r2SCAN meta-GGA predicts that ZnZr₃C₂ (space group P6₃/mmc) has an electronic density of states near the Fermi level (within about 0.4 eV) of 0.490 states/eV per atom. TM predicts that ordered HfZr₀.₂₅Ti₀.₇₅O (space group Cm) (+0.8% isotropic strain within the (010) plane) has an electronic density of states near the Fermi level (within about 0.4 eV) of 0.347 states/eV per atom. r2SCAN meta-GGA gives Ti₂Nb₂WRu₃ (space group P4mm) (P4mm ordered phase, 33% dissimilar pairs) an electronic density of states near the Fermi level (within about 0.4 eV) of 0.540 states/eV per atom and an energy per atom referenced to the P4mm-ordered phase with 17% unlike pairs of -12.14 meV/atom. r2SCAN meta-GGA predicts that Ca₇Bi₃O₂ (space group I4/mmm) (+2.4% isotropic strain within the (001) plane) has an electronic density of states near the Fermi level (within about 0.4 eV) of 0.432 states/eV per atom and an average of the two in-plane principal stresses (tension taken as positive) of 1.424 GPa. AM05 predicts that Fe₂CoMn₃ (space group P2/m) (external pressure of 12 GPa) has an electronic density of states near the Fermi level (within about 0.4 eV) of 1.288 states/eV per atom and a maximum atom-resolved spin moment of 0.737 Bohr magnetons. r2SCAN meta-GGA gives RuIrO₄ (space group Pmn2₁) (-1.2% isotropic strain within the (001) plane) (remark: doubtful: the average over energy may be far from the value at the Fermi level itself, and can even change the other way) an electronic density of states near the Fermi level (within about 0.4 eV) of 0.486 states/eV per atom. HSE06 hybrid DFT predicts that Pb₂HfNbO₆ (space group P4/mmm) (P4/mmm ordered phase, 67% dissimilar pairs) has an electronic density of states near the Fermi level (within about 0.4 eV) of 0.369 states/eV per atom. DFT (PBEsol) gives Np3Se4 (space group I-43d) an electronic density of states near the Fermi level (within about 0.4 eV) of 2.575 states/eV per atom, a spin polarization ratio near the Fermi energy of 95.70 % and a maximum atom-resolved spin moment of 3.766 Bohr magnetons. HISS gives VTaS₄ (space group P2/c) (remark: doubtful: the cells may be in different spin or electronic states, so their differences needn't come from the stated change) an electronic density of states near the Fermi level (within about 0.4 eV) of 0.227 states/eV per atom. r2SCAN meta-GGA predicts that Zr₃TaMo₈ (space group R3m) has an electronic density of states near the Fermi level (within about 0.4 eV) of 0.573 states/eV per atom. DFT-LDA predicts that CrAg₅ (space group Cmmm) (all spins aligned parallel) has an electronic density of states near the Fermi level (within about 0.4 eV) of 0.427 states/eV per atom, a spin polarization ratio near the Fermi energy of 3.75 % and a maximum atom-resolved spin moment of 3.634 Bohr magnetons. r2SCAN meta-GGA gives ordered InAs₀.₅P₀.₅ (space group Imma) an electronic density of states near the Fermi level (within about 0.4 eV) of 0.437 states/eV per atom and an energy relative to the ordered P4/nmm structure of 1.259 meV/atom. HSE06 hybrid DFT predicts that Zr₄Pt₂NiPd (space group P1) has an electronic density of states near the Fermi level (within about 0.4 eV) of 0.599 states/eV per atom. vdW-DF-cx gives Ni₅Al₆ (space group Immm) (+1% isotropic strain within the (001) plane) an electronic density of states near the Fermi level (within about 0.4 eV) of 0.401 states/eV per atom. PBEsol+D3(BJ) gives Ca₂Cu (space group Pnma) an electronic density of states near the Fermi level (within about 0.4 eV) of 0.711 states/eV per atom. HISS gives LuPdAl (space group Pnma) (+3% uniaxial deformation along [001]) an electronic density of states near the Fermi level (within about 0.4 eV) of 0.327 states/eV per atom, a total energy per atom referenced to zero strain of 3.717 meV/atom and a uniaxial stress σ (positive in tension) of 2.154 GPa. N12 predicts that Cr₆FeCoB₄ (space group Amm2) has an electronic density of states near the Fermi level (within about 0.4 eV) of 0.813 states/eV per atom. r2SCAN+SOC gives Zr₂MnPt₉ (space group P4/mmm) an electronic density of states near the Fermi level (within about 0.4 eV) of 0.518 states/eV per atom, a maximum atom-resolved spin moment of 4.174 Bohr magnetons and a maximum magnitude of the site-projected orbital moment of 0.015 Bohr magnetons. MS-B86bl predicts that Hf3Zr6Ti3Fe2Se4 (space group P31m) (at 1.5 GPa) has an electronic density of states near the Fermi level (within about 0.4 eV) of 0.756 states/eV per atom. r2SCAN meta-GGA gives Ir7NiGe4 (space group C2/m) an electronic density of states near the Fermi level (within about 0.4 eV) of 0.553 states/eV per atom. HSE06 hybrid DFT predicts that TaIrSi (space group Pnma) has an electronic density of states near the Fermi level (within about 0.4 eV) of 0.174 states/eV per atom, a Hill shear modulus of 147.4 GPa, a VRH Young's modulus of 377.3 GPa, a Hill-averaged Poisson ratio of 0.280, an aggregate compressional wave velocity VP of 5.626 km/s and a polycrystalline transverse sound velocity of 3.110 km/s. r2SCAN meta-GGA predicts that Zr₆PdSn (space group P3) has an electronic density of states near the Fermi level (within about 0.4 eV) of 0.908 states/eV per atom. DFT (PBEsol) gives Hf₆NO (space group P3̄) (+2% isotropic strain within the (0001) plane) an electronic density of states near the Fermi level (within about 0.4 eV) of 0.572 states/eV per atom, a total energy per atom referenced to zero strain of 11.95 meV/atom and an average of the two in-plane principal stresses (tension taken as positive) of 5.466 GPa. DFT-LDA predicts that NiAlCl₆ (space group C2/m) (under biaxial strain of +4.5% in the (100) plane, other dimensions fixed) has an electronic density of states near the Fermi level (within about 0.4 eV) of 0.391 states/eV per atom, a spin polarization ratio near the Fermi energy of 55.81 % and a maximum atom-resolved spin moment of 0.633 Bohr magnetons. r2SCAN+rVV10 gives Co₂Ga₂S₅ (space group P6₃/mmc) (keeping the Fe₂Ga₂S₅ lattice) an electronic density of states near the Fermi level (within about 0.4 eV) of 0.237 states/eV per atom, a spin polarization ratio near the Fermi energy of 76.95 % and a maximum atom-resolved spin moment of 1.075 Bohr magnetons. HLE17 gives Sc₇BiO₄Se₈ (space group I4mm) (keeping the Sc₇BiO₄S₈ lattice) (remark: doubtful: the average over energy may be far from the value at the Fermi level itself, and can even change the other way) an electronic density of states near the Fermi level (within about 0.4 eV) of 0.228 states/eV per atom. rev-vdW-DF2 predicts that ordered HfS₁.₂Te₀.₈ (space group P3m1) (+2.25% isotropic strain within the (0001) plane) has an electronic density of states near the Fermi level (within about 0.4 eV) of 0.264 states/eV per atom, a total energy per atom referenced to zero strain of 8.631 meV/atom and an average of the two in-plane principal stresses (tension taken as positive) of 2.547 GPa. HISS predicts that Fe₉Al₂Si (space group P3̄m1) (remark: doubtful: the run may have ended in a false, metastable or unconverged electronic or spin state) has an electronic density of states near the Fermi level (within about 0.4 eV) of 0.362 states/eV per atom, a spin polarization ratio near the Fermi energy of -33.70 % and a maximum atom-resolved spin moment of 2.956 Bohr magnetons. DFT (PBEsol) gives ordered ZrTe₀.₅Se₀.₅ (space group P1̄) an electronic density of states near the Fermi level (within about 0.4 eV) of 0.471 states/eV per atom and an energy relative to the ordered Pmc21 structure of -38.43 meV/atom. HSE06+D3(BJ) predicts that InSbTe3 (space group Cmm2) has an electronic density of states near the Fermi level (within about 0.4 eV) of 0.261 states/eV per atom. DFT-LDA predicts that TaTiW₂ (space group P4₂/mmc) has an electronic density of states near the Fermi level (within about 0.4 eV) of 1.159 states/eV per atom. DFT (PBEsol) predicts that Pt7Ni5 (space group Pmm2) (+2% biaxial strain in the (010) plane) has an electronic density of states near the Fermi level (within about 0.4 eV) of 1.458 states/eV per atom, a spin polarization ratio near the Fermi energy of -41.51 %, a maximum atom-resolved spin moment of 0.810 Bohr magnetons, a total energy per atom referenced to zero strain of 12.42 meV/atom and an average of the two in-plane principal stresses (tension taken as positive) of 7.596 GPa.